Computed values

formula  space group  case  method  density of states within about 0.4 eV of the Fermi level [states/eV per atom]  spin polarisation near the Fermi level [%]  net spin moment of the cell [μB]  largest spin moment on one atom [μB]
Sc$_4$SbS$_3$  P6$_3$/mmc, No. 194  Mn-for-Sb substitution, 1 out of 6  DFT (r2SCAN)  0.490  -1.60  4.332  4.486